{"formula": "gaseous Ru(acac)(CO)2⁺", "case": "singlet, cation of: (acetylacetonato)dicarbonylruthenium", "xc": "ωB97X-D3(BJ)", "zero point energy (ZPE) [eV]": 3.588}
{"formula": "amorphous In-Ga-Zn oxide (In:Ga:Zn = 1:1:4)", "case": "O atom (neighbours Zn at 2.05 Å (which has 4 O), In at 2.06 Å (5 O), In at 2.12 Å (6 O), In at 2.16 Å (6 O)), defect-free, quenched sample 4, 1 eV broadening, energy scale calibrated to ZnO's measured peak", "xc": "r2SCAN with a full core hole", "remark": "not checked against measurements; a learned potential made the glass", "maximum cross-section σ_max of the 1st of 3 O K-edge absorption peaks [Mb]": 0.98, "O K-edge XAS intensity at the top of peak 2 of 3 (as a cross section) [Mb]": 0.81, "peak absorption cross section σ_peak at the oxygen K edge (3rd peak out of 3) [Mb]": 0.49}
{"formula": "gas-phase reaction Mo(O)HBr3 → MoOBr2 + HBr", "xc": "ωB97M(2)//ωB97M-V", "remark": "not checked against measurements; the program warned about an electronic state; the products need a change of spin", "enthalpy of activation at 298 K (one step) [kJ mol⁻¹]": 79.6}
{"formula": "zincblende AlN with 4.17% B cation substitution", "case": "fully relaxed, single Al₄₆B₂N₄₈ SQS", "xc": "HSE06 on r2SCAN+rVV10 geometries", "remark": "not checked against measurements", "valence-band-edge shift from the wurtzite phase, referenced to the anions [eV]": -0.17, "conduction band minimum relative to that of the wurtzite phase, anion-aligned [eV]": -1.33}
{"formula": "gaseous tin tetrachloride (SnCl4)", "case": "Sn atom (bonded to 4 Cl), free molecule", "xc": "HSE06 ΔSCF on r2SCAN+rVV10 geometries", "remark": "its calibration, in a metal, may not carry over", "Sn 3d5/2 binding energy (referenced to the vacuum level, calibrated to one measured line) [eV]": 495.06}
{"formula": "amorphous In-Ga-O with In:Ga = 1:1", "case": "O atom (neighbours Ga at 1.86 Å (which has 4 O), Ga at 1.90 Å (4 O), Ga at 1.92 Å (4 O); 2.61 Å from the defect) at an O vacancy (charge 0; the missing O was bonded to 2 In and 1 Ga; nearest metals In at 1.6 Å, In at 1.8 Å, Ga at 2.2 Å, Ga at 3.6 Å and Ga at 3.7 Å), broadening of 1 eV, energy axis shifted so the ZnO peak matches experiment", "xc": "LAK with a full core hole on r2SCAN geometries", "remark": "such values missed their lab check; a learned potential made the glass", "O K-edge XANES onset energy at σ = 0.25 Mb [eV]": 533.08, "center of gravity of the O K-edge absorption from 528 to 548 eV [eV]": 538.48, "photon energy hν of the single maximum in the O K-edge photoabsorption cross-section [eV]": 535.3}
{"formula": "Ta2AlC MAX phase", "sg": "P63/mmc", "xc": "TASK", "remark": "not checked against measurements", "Sharvin conductance per unit area through the (0001) plane [×10¹⁵ S/m²]": 0.232, "Sharvin conductance per unit area through the (101̄0) plane [×10¹⁵ S/m²]": 0.628, "Sharvin conductance per unit area through the (112̄0) plane [×10¹⁵ S/m²]": 0.648, "Sharvin conductance per unit area through the (101̄1) plane [×10¹⁵ S/m²]": 0.621, "orientation-averaged ballistic conductance per unit area [×10¹⁵ S/m²]": 0.534}
{"formula": "macedonite (PbTiO₃)", "case": "C-for-Ti substitution", "xc": "r2SCAN with HSE06 band edges", "remark": "such peaks were too low in GaN", "luminescence peak if a centre of charge +2 captures an electron radiatively [eV]": 1.62}